{"formula": "MgCd4O5", "sg": "No. 139", "xc": "r²SCAN", "density of states effective mass for electrons [m₀]": 0.19, "effective density of states for electrons at T = 300 K [cm^-3]": 2.1e+18, "energy separation to the next conduction band [eV]": 2.46, "hole effective mass mp* [m₀]": 1.3, "DOS effective mass m*_DOS (holes) [m₀]": 9.5, "valence-band effective DOS at 300 K [cm^-3]": 7.3e+20}
{"formula": "BiMnTeO6", "sg": "No. 14", "xc": "HSE06", "max. abs. magnetic moment per Mn atom (within atomic spheres) [Bohr magnetons]": 3.31}
{"formula": "K6H4S", "sg": "No. 63", "xc": "r2SCAN+rVV10", "EFG Vzz (S) [×10²¹ V/m²]": -4.08, "EFG asymmetry (S)": 0.11, "magnitude of CQ(S) [MHz]": 6.85, "highest-frequency S NQR line [MHz]": 3.43}
{"formula": "Ba3Ag3Sn8", "sg": "No. 12", "xc": "r²SCAN", "electron occupation of the 5p subshell per tin atom": 2.9, "centre of gravity of the occupied Sn 5p states with respect to the Fermi energy [eV]": -2.72}
{"formula": "Sc2BC2", "sg": "I4/mmm", "xc": "r²SCAN", "absorptive part of the interband relative permittivity at 3 eV": 7.1, "absorptive part of the interband relative permittivity at 5 eV": 6.5}
{"formula": "WMo5Rh6", "sg": "No. 65", "xc": "r²SCAN", "partial DOS of W 5d states at EF per eV and W atom": 0.45, "partial DOS of Mo 4d states at EF per eV and Mo atom": 0.55, "partial DOS of Rh 4d states at EF per eV and Rh atom": 0.31}
{"formula": "La2Cu2SnSi", "sg": "No. 187", "xc": "r²SCAN", "electron occupation of the 5d subshell per lanthanum atom": 2.0, "centre of gravity of the occupied La 5d states with respect to the Fermi energy [eV]": -2.46, "electron occupation of the 4f subshell per lanthanum atom": 0.2, "centre of gravity of the occupied La 4f states with respect to the Fermi energy [eV]": -1.71, "electron occupation of the 3d subshell per copper atom": 9.7, "centre of gravity of the occupied Cu 3d states with respect to the Fermi energy [eV]": -3.28}
{"formula": "La5YSn3", "sg": "No. 193", "xc": "r²SCAN", "Y local moment [Bohr magnetons]": 0.63, "Sn local moment [Bohr magnetons]": -0.08}
{"formula": "Sc4Ni2Zn5", "sg": "No. 10", "xc": "r²SCAN", "nearest-neighbour Zn–Zn distance [Å]": 2.51, "nearest-neighbour Ni–Ni distance [Å]": 2.54, "nearest-neighbour bond length d(Ni–Zn) [Å]": 2.55, "nearest-neighbour bond length d(Sc–Ni) [Å]": 2.57}
{"formula": "Y6Ge2AsS3", "sg": "No. 12", "xc": "r²SCAN", "mean Bader charge on yttrium atoms [e]": 1.78, "mean Bader charge on germanium atoms [e]": -2.07, "mean Bader charge on arsenic atoms [e]": -1.89, "mean Bader charge on sulfur atoms [e]": -1.56}
{"formula": "AgZrTeO6", "sg": "C2/c", "xc": "r²SCAN", "splitting between the top valence band and the next same-spin band [eV]": 0.00}
{"formula": "Np2Rh2In", "sg": "No. 127", "xc": "r²SCAN", "intraband plasma frequency [eV]": 1.70, "√⟨v_F²⟩ [×10⁵ m/s]": 1.82, "product of resistivity and mean free path [×10⁻¹⁶ Ω m²]": 33.6, "min. plasma freq. [eV]": 1.68, "ħω_p (max) [eV]": 1.72, "resistivity × MFP along the best axis [×10⁻¹⁶ Ω m²]": 32.7}